pristine (-111) facet of m-HfO<sub>2</sub>, surface Hf atom (bonded to 6 O, and to Cl of the adsorbate; 1.2 Å below the adsorbate-free surface's top heavy atom; one of 5 alike) beside reacted Si2Cl6 (split into Cl4Si2 (on Hf and O) and 2 × Cl (on Hf)), coverage 0.76 per nm² by PBEsol ΔSCF on r2SCAN+rVV10 geometries (remark: its lab check passed, but had no case like this; its calibration, in a metal, may not carry over; other products may be lower; less sure for a transition metal in a compound) → Hf 4f7/2 binding energy (referenced to the vacuum level of the adsorbate-free surface, calibrated to one measured line) 21.36 eV
bare Si(111), with adatoms and rest atoms (2×2), Hf atom (in Cl3Hf; bonded to 3 Cl, and to 2 Si of the surface) of reacted HfCl4 (split into Cl3Hf (on Si) and Cl (on Si)), coverage 0.65 per nm² by PBEsol ΔSCF on r2SCAN+rVV10 geometries (remark: its lab check passed, but had no case like this; the real surface's full reconstruction is left out; its calibration, in a metal, may not carry over; other products may be lower; less sure, as electrons probably drifted into a level that the hole pulls down; less sure for a transition metal in a compound) → Hf 4f7/2 binding energy (referenced to the vacuum level of the adsorbate-free surface, calibrated to one measured line) 20.70 eV
α-cristobalite SiO<sub>2</sub>(101) surface with 4.9 single silanol groups per nm², Hf atom (in Cl2HHf; bonded to H and 2 Cl, and to 2 O of the surface) of the adsorbed product of the step O-HfCl3* + H2 → O-HfHCl2* + HCl (earlier: HfCl4 binds at O-H and loses Cl as HCl), coverage 0.61 per nm² by r2SCAN ΔSCF on r2SCAN+rVV10 geometries (remark: its lab check passed, but had no case like this; its calibration, in a metal, may not carry over; the product may have lower forms; less sure for a transition metal in a compound) → Hf 4f7/2 binding energy (referenced to the vacuum level of the adsorbate-free surface, calibrated to one measured line) 22.78 eV
hydroxylated bixbyite In<sub>2</sub>O<sub>3</sub>(111) surface with 3.4 bridging OH groups per nm², Hf atom (in C6H18HfN3; bonded to 3 N, and to 2 O of the surface) of the adsorbed product of the step O-H* + Hf(NMe2)4 → O-Hf(NMe2)3* + HNMe2, coverage 0.56 per nm² by HSE06 ΔSCF on r2SCAN+rVV10 geometries (remark: its lab check passed, but had no case like this; its calibration, in a metal, may not carry over; the product may have lower forms; less sure for a transition metal in a compound) → Hf 4f7/2 binding energy (referenced to the vacuum level of the adsorbate-free surface, calibrated to one measured line) 19.61 eV
β-Si<sub>3</sub>N<sub>4</sub>(0001) termination carrying 6.0 NH<sub>2</sub> + 6.0 NH per nm², Hf atom (in C12H30HfN3; bonded to 3 N, and to 2 N of the surface) of the adsorbed product of the step N-H* + Hf(NEt2)4 → N-Hf(NEt2)3* + HNEt2, coverage 0.67 per nm² by PBEsol ΔSCF on r2SCAN+rVV10 geometries (remark: its lab check passed, but had no case like this; its calibration, in a metal, may not carry over; the product may have lower forms; less sure for a transition metal in a compound) → Hf 4f7/2 binding energy (referenced to the vacuum level of the adsorbate-free surface, calibrated to one measured line) 19.02 eV
H_fcc/Ru(0001) at θ_H = 1, Hf atom (bonded to 4 N, and to 2 Ru of the surface) of intact adsorbed Hf(NMe2)4, coverage 0.99 per nm² by RPBE ΔSCF on r2SCAN+rVV10 geometries (remark: its lab check passed, but had no case like this; partly dissociated, with a bond stretched by over 18%; its calibration, in a metal, may not carry over; a bond of the surface opens; less sure for a transition metal in a compound) → binding energy E<sub>b</sub> of the hafnium 4f7/2 level with respect to the Fermi energy after calibration to one experimental line 15.34 eV
O-covered Mo(110) (0.50 ML, threefold sites, 2×1), Hf atom (bonded to 4 F, and to 2 O of the surface) of intact adsorbed HfF4, coverage 0.89 per nm² by PBEsol ΔSCF on r2SCAN+rVV10 geometries (remark: its lab check passed, but had no case like this; its calibration, in a metal, may not carry over; less sure for a transition metal in a compound) → binding energy E<sub>b</sub> of the hafnium 4f7/2 level with respect to the Fermi energy after calibration to one experimental line 16.71 eV
Ta<sub>2</sub>O<sub>5</sub> (amorphous, 4.7 surface OH per nm²), Hf atom (in Cl2HHfO; bonded to O and 2 Cl, and to 3 O of the surface) of the adsorbed product of the step O-HfCl3* + H2O → O-HfCl2(OH)* + HCl (earlier: HfCl4 binds at O-H and loses Cl as HCl), coverage 0.79 per nm² by PBEsol ΔSCF on r2SCAN+rVV10 geometries (remark: its lab check passed, but had no case like this; one small patch, and a learned potential made the glass; the surface is metastable, as it has a lower form; its calibration, in a metal, may not carry over; the product may have lower forms; less sure for a transition metal in a compound) → Hf 4f7/2 binding energy (referenced to the vacuum level of the adsorbate-free surface, calibrated to one measured line) 21.29 eV
(10-10) surface of AlN with one NH<sub>2</sub> group bound to each outermost aluminum atom and one hydrogen atom to each outermost nitrogen atom, Hf atom (in H4HfN2; bonded to 2 N, and to 3 N of the surface) of the adsorbed product of the step N-H* + N-Hf(NH2)3* → (N)2Hf(NH2)2* + NH3 (earlier: HfCl4 binds at N-H and loses Cl as HCl, then NH3 replaces the grafted group's Cl with NH2, releasing HCl (three times)), coverage 1.08 per nm² by PBEsol ΔSCF on r2SCAN+rVV10 geometries (remark: its lab check passed, but had no case like this; its calibration, in a metal, may not carry over; the product may have lower forms; less sure for a transition metal in a compound) → Hf 4f7/2 binding energy (referenced to the vacuum level of the adsorbate-free surface, calibrated to one measured line) 19.78 eV
gaseous dichlorobis(cyclopentadienyl)hafnium (HfCp2Cl2), Hf atom (bonded to 2 Cl and 10 C), isolated molecule by r2SCAN ΔSCF on r2SCAN+rVV10 geometries (remark: its lab check passed, but lacked some of these elements; its calibration, in a metal, may not carry over; less sure for a transition metal in a compound) → Hf 4f7/2 photoelectron peak position on a vacuum-referenced binding-energy scale calibrated with one experimental line 22.21 eV
clean W(110), Hf atom (in C10H9ClHf; bonded to 10 C and Cl, and to 3 W of the surface) of reacted HfCp2Cl2 (split into C10H9ClHf (on W), H (on W) and Cl (on W)), coverage 0.88 per nm² by r2SCAN ΔSCF on r2SCAN+rVV10 geometries (remark: its lab check passed, but had no case like this; its calibration, in a metal, may not carry over; other products may be lower; less sure for a transition metal in a compound) → binding energy E<sub>b</sub> of the hafnium 4f7/2 level with respect to the Fermi energy after calibration to one experimental line 15.46 eV